DFT results

We ran r²SCAN on Co₄MoHfMg₂ [No. 123] and found that its total magnetic moment per atom is 0.0 Bohr magnetons per atom.
We ran HSE06 on B₄CN₄ [No. 167] and found that its calculated band-gap energy is 4.1 eV.
When Al₃CuCo₈Ta₄ [No. 221] is calculated with r²SCAN, the bulk modulus K is 206 GPa.
We ran r²SCAN on Sc₃Ge [No. 11] and found that its ΔE_f is -0.5 eV/atom.
When RuTi₂O₆ [No. 162] is calculated with r²SCAN, the total magnetic moment per atom is 0.0 Bohr magnetons per atom.
When ScBaF [No. 139] is calculated with r²SCAN, the average volume per atom is 30 Å3/atom.
When NbHfLaO₅ [No. 143] is calculated with r²SCAN, the total magnetic moment per atom is 0.0 Bohr magnetons per atom.
We ran a study of an altermagnet's splitting in HSE06 (with r2SCAN+U's k-mesh correction) on MnFeF6 [C2/c] (remark: from a coarse k-mesh) and found that its average altermagnetic spin splitting (HSE06) is 0.073 eV.
When CoNi3Si2 [Pmn21] is calculated with r²SCAN, the calculated density is 7.63 g/cc, the E_compound − E_competing phases is 6 meV atom⁻¹, the E_coh is 5.14 eV/atom and the DOS(E_F) is 0.34 per eV per atom.
When NiMnSc₆ [No. 225] is calculated with r²SCAN, the ΔE_f is 0.1 eV/atom.
We ran r2SCAN+rVV10 on MoP₄ [No. 26] (NM calculation) and found that its calculated band-gap energy is 0.2 eV.
We ran r²SCAN on CaCu5-type Fe₅Y [No. 191] and found that its largest local moment is 2.77 μB, its spontaneous magnetization is 1.58 T, its modulus of the electron spin polarization P(E_F) is 65 % and its energy of the lowest non-ferromagnetic order relative to the ferromagnetic state is 163 meV per magnetic atom.